Simulation summary

Q: What does r²SCAN give for a Zn atom (bonded to 5 O; 3.25 Å from the defect) at an O vacancy (charge 0; the missing O was bonded to 2 In, 1 Ga and 1 Zn; nearest metals In at 1.9 Å, Zn at 2.0 Å, Ga at 2.0 Å, In at 2.1 Å and Zn at 3.3 Å) in amorphous InGaZnO4 (a-InGaZnO4) (remark: not checked against measurements; a learned potential made the glass; with the core hole its sign may differ)?
A: The initial-state Zn 1s binding-energy shift (relative to its element's mean in the defect-free film) is 0.07 eV and the initial-state Zn 1s binding-energy shift (relative to the same atom without the defect) is 0.06 eV.

Q: What does r²SCAN give for a Zn atom (bonded to 4 O; 2.49 Å from the defect) at an O vacancy holding two H (charge +2; as one H on metal and a hydroxyl; the missing O was bonded to 1 Ga and 2 Zn; nearest metals Ga at 1.8 Å, Zn at 1.9 Å, Zn at 2.9 Å, Ga at 3.3 Å and Zn at 3.4 Å) in amorphous In-Ga-Zn oxide (In:Ga:Zn = 1:1:4) (remark: not checked against measurements; a learned potential made the glass; without the cell's charged background, about 0.2 eV higher per unit of positive charge; with the core hole its sign may differ)?
A: The initial-state Zn 1s binding-energy shift (relative to its element's mean in the defect-free film) is 0.60 eV and the initial-state Zn 1s binding-energy shift (relative to the same atom without the defect) is 0.28 eV.